compound	functional	remark	Schottky barrier Φ_n [eV]	Schottky barrier Φ_p [eV]
HfSi2/InP(100) Schottky junction	r2SCAN with HSE06 band edges	this method failed a lab check: a barrier's change between two contacts on one III–V crystal; this method failed a lab check: a barrier's change between two nitrides or other such compounds on Si or Ge	0.377	0.959